Calculated properties

formula & case & functional & electron work function [eV] \\
\hline
Hf2TiIrO8 & film with its surfaces parallel to the (010) planes, approximately 10 Å in thickness, {110}-oriented in the parent tetragonal frame, sulfur in place of the outermost oxygen & TM & 5.68 \\